Computed values

Li2SiO3 [Cmc21], neutral Li-on-Si antisite, 48-atom cell / r2SCAN / net spin moment of the cell 3 μB / largest spin moment on one atom 1.023 μB